DFT results

amorphous SiO2 with 4.1 OH/nm², reaction O-H* + Hf(NMe2)4 → O-Hf(NMe2)3* + HNMe2 (Hf(NMe2)4 = tetrakis(dimethylamido)hafnium) at a full inhibitor layer of butyltrihydroxysilane (bound by Si(nBu)(OH)3 + H* → SiC4H11O2* + H2O; 2.8 per nm²), less one molecule per cell,, 1.45 nm² supercell, gas pressure 10 Pa by transition-state theory on ωB97M-V//r2SCAN+rVV10 (remark: not checked against measurements; one patch of a glass that a learned potential made; the slab has a lower form; with estimated vibrations) => Arrhenius activation energy for desorption of the gaseous product at 250 °C 0.78 eV, log10(k_des/s⁻¹) of the gaseous product at 250 °C 9.3
bare Cu(111) versus amorphous SiO2 with 4.1 OH per nm², initial uptake of methoxo(methyl)bis(methylcyclopentadienyl)hafnium after the inhibitor aniline (100 Pa; a layer with a one-molecule gap in each cell wherever it stays), precursor at 10 Pa by transition-state theory on optB88-vdW//r2SCAN+rVV10 (no better than guessing on published processes) (remark: r2SCAN+rVV10 missed its lab check on sticking probabilities; first steps on ideal surfaces, not a film's selectivity; one patch of a glass that a learned potential made; the limits are for a further step that takes 1 s or no time; the reference surface relaxed to a lower form; the slab has a lower form; this approach missed its lab check on selectivity; uptake on Cu(111) is rough) => lower limit of log10 r_uptake(Cu(111)) − log10 r_uptake(SiO2) at 150 °C -10.3, lower limit of log10 r_uptake(Cu(111)) − log10 r_uptake(SiO2) at 250 °C -9.7, lower limit of log10 r_uptake(Cu(111)) − log10 r_uptake(SiO2) at 350 °C -9.2, upper limit of the common logarithm of the uptake rate on Cu(111) divided by that on SiO2, 150 °C -2.1, upper limit of the common logarithm of the uptake rate on Cu(111) divided by that on SiO2, 250 °C -3.1, upper limit of the common logarithm of the uptake rate on Cu(111) divided by that on SiO2, 350 °C -3.6
one Mg atom on free-standing monolayer 1T-HfS2 with two S vacancies, one in each face and as close as they can be, where it lands, in a periodic sheet of 46 atoms by HSE06+rVV10 on r2SCAN+rVV10 geometries => HOMO energy relative to the vacuum level on the atom's side -4.70 eV, E_LUMO − E_vac (atom side) -4.40 eV
gaseous Ru(MeCp)(NH2)⁺, doublet, cation of: amido(methylcyclopentadienyl)ruthenium by ωB97X-D3(BJ) => Hirshfeld charge on Ru 0.60 e, Hirshfeld charge of the methylcyclopentadienyl group 0.39 e, net Hirshfeld charge on the amido (NH2) group 0.00 e, unpaired spin population on ruthenium from Hirshfeld analysis 0.80, Hirshfeld spin population on the MeCp ligand 0.04, Hirshfeld spin population on the NH2 ligand 0.16
Sn at the Σ3 (112)[1-10] symmetric tilt grain boundary in bcc Mo, one solute atom per 0.73 nm² by DFT-r2SCAN (remark: this method missed its lab check) => energy change on moving the solute from a substitutional site in bulk Mo to the most stable segregation site -0.26 eV
amorphous In-Ga-Zn oxide (In:Ga:Zn = 3:1:1), O atom (bonded to 1 In, 2 Ga and 1 Zn; 3.69 Å from the defect) at interstitial H (charge +1; as a hydroxyl; nearest metals Ga at 2.6 Å, In at 2.6 Å, In at 2.6 Å, In at 3.0 Å and Zn at 3.2 Å) by DFT-r2SCAN (remark: such values missed their lab check; a learned potential made the glass) => C_Q (e²qQ/h) of ¹⁷O -2.67 MHz, ηQ 0.73
wurtzite AlN, palladium interstitial (Pd_i) by r2SCAN with HSE06 band edges (remark: a lower state may be missing; less sure for a partly filled d or f shell; an unsure finite-size correction; the host's gap may be too narrow) => (3+/2+) charge transition level above the VBM 0.46 eV, (3+/2+) charge transition level below the CBM 5.13 eV, (2+/+) charge transition level above the VBM 1.50 eV, (2+/+) charge transition level below the CBM 4.10 eV
amorphous In-Ga-Zn-O (In:Ga:Zn = 2:1:2), Zn atom (bonded to 4 O; 3.51 Å from the defect) at an O vacancy (charge 0; the missing O was bonded to 2 In and 2 Zn; nearest metals Zn at 1.6 Å, Zn at 1.7 Å, In at 1.9 Å, In at 2.6 Å and Ga at 3.4 Å) by DFT-r2SCAN (remark: not checked against measurements; a learned potential made the glass; with the core hole its sign may differ) => Zn 1s XPS binding energy shift (initial-state approximation) referenced to the mean of all Zn sites in the defect-free film -0.16 eV, initial-state Zn 1s core-level binding energy shift relative to the same atom in the defect-free structure -0.12 eV
reaction AlH(EtCp)* → AlH* + (EtCp)* on Al/Ni-terminated NiAl(110) by harmonic transition-state theory on RPBE//rev-vdW-DF2 => log10 of the forward rate coefficient in s⁻¹ at 200 °C -1.9, log10 of the forward rate coefficient in s⁻¹ at 300 °C 0.7, log10 of the forward rate coefficient in s⁻¹ at 400 °C 2.6, log10 of the reverse rate constant in s⁻¹ at 300 °C, per site at unit coverages 8.2
Lu4B3C4 (space group P-1, triclinic), r2SCAN-relaxed structure, a < b < c by LAK => ⟨vF⟩ 6.51 ×10⁵ m/s
Hf_ad on free-standing ML 2H-MoTe2 by rev-vdW-DF2 (remark: the same atoms are lower as another defect; not checked against measurements) => binding energy of the free neutral atom to the sheet (positive if bound) 1.93 eV
NH2/NH-terminated amorphous Si3N4 (4.3 NH2/nm², 4.3 NH/nm²), reaction N-H* + Hf(NO3)4 → N-Hf(NO3)3* + HNO3, 1.16 nm² supercell, gas pressure 10 Pa by transition-state theory on ωB97M-V//r2SCAN+rVV10 (remark: r2SCAN+rVV10 missed its lab check on sticking probabilities; crowded by its periodic images; its edge-sharing tetrahedra may be unusually reactive; one patch of a glass that a learned potential made; the slab has a lower form) => lg(r_net / s⁻¹) per site, competing pathways excluded, T = 150 °C -1.3, lg(r_net / s⁻¹) per site, competing pathways excluded, T = 250 °C 1.4, lg(r_net / s⁻¹) per site, competing pathways excluded, T = 350 °C 2.3, lg(r_net / s⁻¹) per site, competing pathways excluded, T = 450 °C 1.6